HSE run on B20 ruthenium monosilicide, +2.25% biaxial strain in the (001) plane, other dimensions held finished: mean NN distance = 2.382 Å, shortest Ru–X distance (X in the first shell) = 2.382 Å, longest Ru bond length in the first coordination shell = 2.920 Å